First-principles data

Q: What does EAM (force field) give for Pd<sub>3</sub>Pt<sub>3</sub>Ag<sub>2</sub> [No. 10]?
A: The K<sub>0</sub> is 194 GPa.

Q: What does BEEF-vdW give for MoTiSiGe<sub>3</sub> [No. 5]?
A: The mean density of states in a window of roughly ±0.2 eV centred on E<sub>F</sub> is 0.504 states/eV per atom.

Task: estimate the HSE06 hybrid DFT result for CaYC<sub>4</sub> [No. 65].
Answer: average volume per atom 15 A^3/atom

Q: What does HSE06 hybrid DFT give for Zr2NbMoC3 [R3m]?
A: The mean density of states in a window of roughly ±0.2 eV centred on E<sub>F</sub> is 0.374 states/eV per atom.

Task: estimate the r2SCAN meta-GGA result for Cd<sub>3</sub>Zn<sub>3</sub>S<sub>2</sub>Se<sub>4</sub> [No. 156] (+0.8% uniaxial strain along [1-100]) (remark: without LO-TO splitting).
Answer: maximum zone-center phonon frequency (no LO-TO splitting) 320 cm-1

Task: estimate the LC-ωPBE result for LiTlGeF6 [P312].
Answer: theoretical energy gap 11.5 eV

Task: estimate the r2SCAN meta-GGA result for Rb<sub>2</sub>CdF<sub>2</sub>I<sub>2</sub> [No. 139] (-1.5% biaxial strain in the (001) plane) (remark: without LO-TO splitting).
Answer: maximum zone-center phonon frequency (no LO-TO splitting) 228 cm-1

Task: estimate the optB88-vdW result for Sn<sub>2</sub>PtS<sub>3</sub>Te<sub>3</sub> [No. 156].
Answer: mean density of states in a window of roughly ±0.2 eV centred on E<sub>F</sub> 0.357 states/eV per atom

Task: estimate the DFT (PBEsol) result for BaSb<sub>2</sub>O<sub>6</sub> (barium antimonate) [No. 12].
Answer: electron band mass 0.43 mₑ

Q: What does HISS+SOC give for WPtRu [No. 129] (on the lattice of WPtCu)?
A: The mean density of states in a window of roughly ±0.2 eV centred on E<sub>F</sub> is 0.505 states/eV per atom.

Q: What does r2SCAN+SOC give for Cu<sub>2</sub>SiSe<sub>3</sub> [No. 44]?
A: The theoretical energy gap is 0.0 eV.

Task: estimate the PET-OMAD-S (machine-learned potential) result for Ti<sub>6</sub>PtPd [No. 200].
Answer: lowest optical-branch frequency at the BZ center (negative for an imaginary mode) 127.5 cm-1

Q: What does r2SCAN meta-GGA give for GeSi<sub>2</sub> [No. 12]?
A: The K<sub>0</sub> is 90 GPa.

Q: What does r2SCAN meta-GGA give for MgZn<sub>2</sub>SSe<sub>2</sub> [No. 36]?
A: The theoretical smallest direct gap is 2.639 eV.

Q: What does r2SCAN+SOC give for Ta<sub>4</sub>N<sub>3</sub> [No. 139] (+1.6% uniaxial strain along [001])?
A: The average volume per atom is 12 A^3/atom.

Q: What does DFT (PBEsol) give for YScAg<sub>2</sub>S<sub>4</sub> [No. 35] (remark: doubtful)?
A: The mean electronic dielectric constant ε<sub>∞</sub> is 9.466 and the polarization-averaged long-wavelength refractive index is 3.077.

Q: What does HSE06 hybrid DFT give for SrSnTeO<sub>6</sub> [No. 149]?
A: The theoretical smallest direct gap is 4.815 eV, the G<sub>VRH</sub> is 48.52 GPa, the isotropic Young's modulus in the Voigt–Reuss–Hill (VRH) scheme is 125.1 GPa, the c<sub>11</sub> is 232.3 GPa, the c<sub>12</sub> is 109.3 GPa and the c<sub>13</sub> is 50.05 GPa.

Task: estimate the r2SCAN meta-GGA result for Ge<sub>3</sub>Si<sub>6</sub>C [No. 8] (+3% uniaxial strain along [001]).
Answer: lowest optical-branch frequency at the BZ center (negative for an imaginary mode) 104.9 cm-1

Q: What does rev-vdW-DF2 give for ThSi2-type YSi2 [I41/amd] (remark: without LO-TO splitting)?
A: The maximum zone-center phonon frequency (no LO-TO splitting) is 419 cm-1.

Q: What does r2SCAN meta-GGA give for Zn4SSeTe2 [Cm, #8] (under uniaxial strain of -3% in the [010] direction)?
A: The strain energy is 5.583 meV/atom and the uniaxial stress (+ tensile, − compressive) is -2.449 GPa.

Task: estimate the r2SCAN meta-GGA result for CsTaF<sub>3</sub> [No. 221] (on the lattice of CsVF3) (remark: doubtful: the cells may be in different spin or electronic states, so their differences needn't come from the stated change).
Answer: highest Γ-point phonon frequency of the simulation cell 482.8 cm-1

Task: estimate the DFT (PBEsol) result for ordered Mo<sub>0.75</sub>W<sub>0.25</sub>O<sub>3</sub> [No. 8] (remark: doubtful: the cell and its end members may not have kept one structure).
Answer: enthalpy of mixing ΔH<sub>mix</sub> from the P-421m end members WO<sub>3</sub> and MoO<sub>3</sub> 1.542 meV/atom

Q: What does r2SCAN meta-GGA give for CaPtPb<sub>2</sub>O<sub>6</sub> [No. 65] (at 5 GPa)?
A: The lowest optical-branch frequency at the BZ center (negative for an imaginary mode) is 73.74 cm-1.

Task: estimate the PET-OMat-S (machine-learned potential) result for HfPdCuGa2 [I-4m2] (on the lattice of HfPdCuSi2) (remark: without LO-TO splitting).
Answer: maximum zone-center phonon frequency (no LO-TO splitting) 343 cm-1